Nb₅Ca₂O₉ (space group No. 123) by r²SCAN → theoretical density 5.63 g/cm³, formation energy ΔE_cp relative to the most competing phases 134 meV atom⁻¹, cohesive energy (E_coh) 6.57 eV/atom, density of states at the Fermi level 0.15 per eV per atom
AlZn₃Zr₂ (space group No. 166) by r²SCAN → theoretical density 6.68 g/cm³, formation energy ΔE_cp relative to the most competing phases 1 meV atom⁻¹, cohesive energy (E_coh) 3.68 eV/atom, density of states at the Fermi level 0.43 per eV per atom